Formula  Symmetry  Theory  Remark  Result  expt.
NaRhSe₂  No. 166  PBEsol  doubtful  mean electronic dielectric constant ε∞ 14.98; n∞ (orientational average) 3.870  -
HfSn3S8  R-3m  PBEsol  doubtful  mean electronic dielectric constant ε∞ 8.473; n∞ (orientational average) 2.911  -
K2NaGaH6  Fm-3m  SG4  -  mean electronic dielectric constant ε∞ 3.770; n∞ (orientational average) 1.942; Δn (ne − no) 0.000  -
Cs₂NbSeCl₅  No. 107  GAM  -  mean electronic dielectric constant ε∞ 3.194; n∞ (orientational average) 1.787  -
CuAlSeTe  No. 9  PBEsol  doubtful  mean electronic dielectric constant ε∞ 9.447; n∞ (orientational average) 3.074  -
Mg4HgPbSe4Te2  Cm  PBEsol  -  mean electronic dielectric constant ε∞ 6.914; n∞ (orientational average) 2.630  -
Sn3SiO8  Immm  PBEsol  -  mean electronic dielectric constant ε∞ 4.364; n∞ (orientational average) 2.089  -
SnGeSi4N8  Pm  PBEsol  -  mean electronic dielectric constant ε∞ 4.742; n∞ (orientational average) 2.178  -
Na₂LiAu₃C₆  No. 155  PBEsol  -  mean electronic dielectric constant ε∞ 4.681; n∞ (orientational average) 2.164  -
Ba₄Sr₂N₃H₃  No. 12  PBEsol  -  mean electronic dielectric constant ε∞ 7.383; n∞ (orientational average) 2.717  -
Li₃PSO₃  No. 8  PBEsol  -  mean electronic dielectric constant ε∞ 3.147; n∞ (orientational average) 1.774  -
RbAlS₂  No. 15  PBEsol  -  mean electronic dielectric constant ε∞ 3.561; onset of the high-absorption region (α ≥ 10/μm) 4.344 eV; R at 589 nm 13.10 %; optical constant n at 589 nm 2.135; 589 nm extinction coefficient 0.000; optical constant n at 193 nm 2.505  -
Mg₂PbSiP₄  No. 82  PBEsol  doubtful  mean electronic dielectric constant ε∞ 10.98; n∞ (orientational average) 3.314  -
chalcopyrite LiGaTe₂  -  PBEsol  -  mean electronic dielectric constant ε∞ 7.578; n∞ (orientational average) 2.753  -
cubic BAs  F-43m  PBEsol  -  mean electronic dielectric constant ε∞ 9.873; n∞ (orientational average) 3.142; Δn (ne − no) 0.000  refractive index 3.29 (zincblende, 298 K)
ordered Sn₀.₂₅Ge₀.₇₅Se₂  No. 5  PBEsol  doubtful  mean electronic dielectric constant ε∞ 8.164; n∞ (orientational average) 2.857  -